First-principles data

With r²SCAN, we obtain for the (010) surface of CoNiB (Fdd2) (9.2 Å film) an average DOS within approximately ±0.2 eV of the Fermi level of 0.877 states/eV per atom. Calculations on monoclinic Ni3Si4(001) (C2/m, No. 12) (film thickness 4.5 Å) with HISS yield an average DOS within approximately ±0.2 eV of the Fermi level of 0.367 states/eV per atom.